Within r2SCAN ΔSCF on r2SCAN+rVV10 geometries, a Si atom (in Cl4Si2; bonded to Cl and Si, and to 2 O of the surface) of the adsorbed product of the step O-H* + O-Si(SiCl3)Cl2* → (O)2Si(SiCl3)Cl* + HCl (earlier: Si2Cl6 binds at O-H and loses Cl as HCl; SiCl3 = trichlorosilyl) on hydroxylated α-Al2O3(0001) slab carrying 15.3 bridging OH groups per square nanometer of surface (coverage = 0.73/nm2) (remark: not checked against measurements; the product may have lower forms) is found to have a Si 2p3/2 CLS vs. the Si site with 3 Cl and one Si as bonded neighbors in gas-phase Si2Cl6 of -3.04 eV, an initial-state Si 2p3/2 CLS vs. Si with 3 Cl and one Si as nearest neighbors in Si2Cl6 vapor of -2.35 eV and a relaxation contribution to the Si 2p3/2 chemical shift, referenced to silicon bonded to 3 Cl and one Si in the free Si2Cl6 molecule of -0.69 eV.
Within PBEsol ΔSCF on r2SCAN+rVV10 geometries, a Si atom (in C4H9Si; bonded to 4 C) of reacted SiMe4 (split into C4H9Si (on Si) and 3 × H (on N)) on pristine β-Si3N4(0001) (coverage = 0.67/nm2) (remark: not checked against measurements; the surface is metastable, as it has a lower form; other products may be lower) is found to have a core-level Si 2p3/2 binding-energy shift (relative to Si bonded to 4 C in gaseous SiMe4) of 0.49 eV.